Computed values

atomic S on the Mo/Si-terminated tetragonal MoSi2(110) surface (1.9 × 10¹⁴ S atoms/cm², lowest-energy position) was studied in rev-vdW-DF2, where its largest displacement of a host atom equals 0.16 Å and its strain energy of the host lattice equals 0.21 eV. Within rev-vdW-DF2, the transition state for diffusion of N into the Si/Ti-terminated C54-TiSi2(131) surface (axes a < b < c, the most weakly bound atom of an adsorbed layer of 9.5 N atoms/nm² (7 per cell), with the others left on the surface, between its most stable site up to 2.15 Å deep and that 2.15 to 4.3 Å deep) (remark: the layer reconstructs the surface, and other reconstructions may be lower) is found to have a largest displacement of a host atom (in the cell, from all its N atoms together) of 1.20 Å and a strain energy of the host lattice (in the cell, from all its N atoms together) of 4.04 eV. the atomic N adsorbate on the W(110) slab (least strongly bound atom of the N adlayer (10.5 nm⁻², 6 per cell), lowest-energy site, other adatoms remaining on the surface) was studied in rev-vdW-DF2, where its largest displacement of a host atom (in the cell, from all its N atoms together) equals 0.25 Å and its strain energy of the host lattice (in the cell, from all its N atoms together) equals 1.11 eV. Within rev-vdW-DF2, F absorbed interstitially just beneath the RuAl(110) surface with Al/Ru termination (10.5 F/nm² adlayer (8 per cell), weakest-bound atom placed in its most stable position 2.15 to 4.3 Å beneath the surface, all others adsorbed) (remark: metastable, as a structure with a displaced host atom lies over 1 eV lower) is found to have a largest displacement of a host atom (in the cell, from all its F atoms together) of 0.87 Å and a strain energy of the host lattice (in the cell, from all its F atoms together) of 3.18 eV. N absorbed interstitially just beneath the CoSi(100) surface with Co/Si termination (1.3 N atoms/nm², lowest-energy site within 2.15 Å below the surface) was studied in rev-vdW-DF2, where its largest displacement of a host atom equals 0.55 Å and its strain energy of the host lattice equals 1.21 eV. the transition state for H diffusion into Ni/Si-terminated NiSi(010) (axes b < a < c, the most weakly bound atom of an adsorbed layer of 10.4 H atoms/nm² (6 per cell), with the others left on the surface, between its most stable site on the surface and that up to 2.15 Å deep) was studied in rev-vdW-DF2, where its largest displacement of a host atom (in the cell, from all its H atoms together) equals 0.21 Å and its strain energy of the host lattice (in the cell, from all its H atoms together) equals 0.43 eV.